Computed values

* one HF molecule on free-standing monolayer h-BN with a four-atom hole (one N and its three neighbours) whose 6 rim atoms each carry one H, in its physisorption well: r2SCAN+rVV10 distance of its centre of mass from the sheet's mid-plane 1.51 Å, lateral distance of its centre of mass from the defect's centre 1.07 Å, angle between the line from the molecule's F to its H and the normal that points away from the sheet 132 degrees, Bader charge of the molecule -0.07 e, shortest distance from the molecule's H to the sheet's N 1.72 Å, shortest distance from the molecule's H to the sheet's B 2.16 Å
* single H<sub>2</sub>S on free-standing 1L 1H-MoS<sub>2</sub> (one molecule) with one Mo and all six of its S neighbours missing, dissociatively chemisorbed: r2SCAN+rVV10 (remark: one such state, which may not be the lowest) distance of its centre of mass from the sheet's mid-plane 1.41 Å, lateral distance of its centre of mass from the defect's centre 1.39 Å, Bader charge of the molecule's atoms together -0.83 e, shortest distance from the molecule's S to the sheet's Mo 2.43 Å, shortest distance from the molecule's H to the sheet's Mo 1.85 Å, longest S-H distance between the molecule's formerly bonded atoms 2.923 Å